{"formula": "β-Si3N4(0001) with 6.0 NH2 and 6.0 NH per nm²", "case": "etch step (*N)2(*NH)GeF + HF(g) + H2O(g) → (*N)2GeF2···*NH2 + H2O(g) (HF adding across the Ge-N back bond (to *NH), with H2O as the proton's relay; Ge in place of the reacting Si atom), 1.50 nm² cell", "xc": "RPBE//r2SCAN+rVV10", "remark": "r2SCAN+rVV10 missed its lab check on barriers", "E_a (from the adsorbed state) [eV]": 1.47, "ΔE_TS vs. isolated reactants [eV]": 0.85, "reverse activation energy relative to the adsorbed products [eV]": 0.60, "effective barrier (largest energy rise from an earlier to a later state along the pathway, including desorption) [eV]": 1.47}
{"formula": "pristine Ru(0001)", "case": "C atom (in C14H17Ru; bonded to H, 2 C and Ru; one of 5 alike) of the adsorbed product of the step Ru(EtCp)2 → C14H17Ru* + H* (Ru(EtCp)2 dissociates at a C-H bond of an ethyl's CH3), coverage 0.99 × 10¹⁴ cm⁻²", "xc": "PBEsol ΔSCF on r2SCAN+rVV10 geometries", "remark": "not checked against measurements; the product may have lower forms; the hole is probably overscreened in this small cell; a charge-transfer final state, so the main line may lie higher", "shift in carbon 1s binding energy from that of carbon bonded to H, 2 C and Ru in gaseous bis(ethylcyclopentadienyl)ruthenium, 1.43, 1.43 and 2.18 Å from its non-hydrogen neighbors, once the adsorbate-free surface's work function is added [eV]": 0.63}